crystal; theory; unit-cell edge length a [Å]; c-axis lattice parameter [Å]; experiment
chalcopyrite zinc tin phosphide; PBEsol; 5.621; 11.281; a = 5.651, c = 11.302 Å (chalcopyrite, ordered, X-ray diffraction)